Computed values

Ta3NbNi16Al4 (P-43m) / r2SCAN (remark: doubtful: the cell and its end members may not have kept one structure) / NbNi$_4$Al–TaNi$_4$Al mixing energy (F$\bar{4}$3m endmembers as reference): -0.202 meV per atom